Computed values

At the PBEsol+SOC level, MnAu5 in P-62m shows a D(E) averaged from about 0.2 eV below to about 0.2 eV above E_F of 0.435 states/eV per atom, a maximum site-projected spin moment of 4.005 μ_B and a largest single-atom μ_orb (magnitude) of 0.012 μ_B. At the rMS-RPBEl level, MoRu3Co2 in P-6m2, no. 187 shows a D(E) averaged from about 0.2 eV below to about 0.2 eV above E_F of 0.949 states/eV per atom, a spin polarization near the Fermi level of 1.58 % and a maximum site-projected spin moment of 1.396 μ_B. According to GGA-PBEsol, VMoSSe3 in P3m1, no. 156 (in the TaMoSSe3 lattice) has a D(E) averaged from about 0.2 eV below to about 0.2 eV above E_F of 0.198 states/eV per atom, a spin polarization near the Fermi level of -47.67 % and a maximum site-projected spin moment of 1.188 μ_B. At the GGA-PBEsol level, Cu3Co in Pmmm (remark: doubtful) shows a D(E) averaged from about 0.2 eV below to about 0.2 eV above E_F of 0.845 states/eV per atom and a maximum site-projected spin moment of 1.484 μ_B. At the revTPSS level, B2 IrAl (uniaxial strain ε = -2.25% along [001]) shows a D(E) averaged from about 0.2 eV below to about 0.2 eV above E_F of 0.353 states/eV per atom, a mean Fermi velocity ⟨v_F⟩ of 3.165 10⁵ m/s, a strain energy per atom of 7.200 meV/atom and a σ (uniaxial, tension positive) of -7.448 GPa. At the GGA-PBEsol level, CuZr2As3 in P-4m2 shows a D(E) averaged from about 0.2 eV below to about 0.2 eV above E_F of 0.405 states/eV per atom, a VRH shear modulus G of 52.25 GPa, a VRH-averaged elastic modulus E of 137.5 GPa, a C11 of 201.2 GPa, a C12 of 89.45 GPa and a C13 of 86.21 GPa. At the r²SCAN level, RbNaCdF6 in P312 (+1.5% shear strain between [11-20] and [0001]) shows a D(E) averaged from about 0.2 eV below to about 0.2 eV above E_F of 1.218 states/eV per atom, a strain energy per atom of 0.152 meV/atom and a σ_shear of 0.173 GPa. According to GGA-PBEsol, Ta4Cr in R-3m, no. 166 has a D(E) averaged from about 0.2 eV below to about 0.2 eV above E_F of 1.145 states/eV per atom. According to GGA-PBEsol, Ti4CoCu3 in P4mm has a D(E) averaged from about 0.2 eV below to about 0.2 eV above E_F of 0.796 states/eV per atom, a VRH shear modulus G of 61.67 GPa, a VRH-averaged elastic modulus E of 162.9 GPa, a C11 of 249.0 GPa, a C12 of 79.22 GPa and a C13 of 129.1 GPa. At the HSE level, LaPdSi in P63/mmc shows a D(E) averaged from about 0.2 eV below to about 0.2 eV above E_F of 0.544 states/eV per atom. At the GGA-PBEsol level, Ta3Ru in Pm-3n, no. 223 (in the Mo3Ru lattice) shows a D(E) averaged from about 0.2 eV below to about 0.2 eV above E_F of 0.590 states/eV per atom. According to GGA-PBEsol, IrCuAl2 in P-6m2, no. 187 (in the NiCuAl2 lattice) has a D(E) averaged from about 0.2 eV below to about 0.2 eV above E_F of 0.493 states/eV per atom, a direction-averaged Drude plasma frequency of 6.813 eV, an intraband plasma frequency ω_p (E ∥ ab) of 5.990 eV, a ħω_p,c of 8.214 eV, a ρ × λ (directional average) of 7.996 10⁻¹⁶ Ω m² and a basal-plane ρλ of 8.860 10⁻¹⁶ Ω m². At the MS2 level, Lu2NO in R-3m, no. 166 shows a D(E) averaged from about 0.2 eV below to about 0.2 eV above E_F of 0.225 states/eV per atom and a mean Fermi velocity ⟨v_F⟩ of 8.448 10⁵ m/s. According to HSE, Sc2PdCuAl4 in Amm2, no. 38 (in the Y2PdCuAl4 lattice) has a D(E) averaged from about 0.2 eV below to about 0.2 eV above E_F of 0.252 states/eV per atom. At the HISS level, SrHfAu2 in P4/mmm, no. 123 shows a D(E) averaged from about 0.2 eV below to about 0.2 eV above E_F of 0.536 states/eV per atom. According to SG4, Ti4TaCo3 in P4/mmm, no. 123 has a D(E) averaged from about 0.2 eV below to about 0.2 eV above E_F of 1.036 states/eV per atom.